DFT results

According to r²SCAN, AuNiS2 (R-3m, rhombohedral) has an elastic constant C13 of 75.87 GPa, an elastic constant C33 of 344.7 GPa, an elastic constant C44 of 15.08 GPa, a Poisson's ratio (Hill average) of 0.359, a longitudinal speed of sound in a polycrystal of 4.330 km/s and a transverse speed of sound in a polycrystal of 2.032 km/s.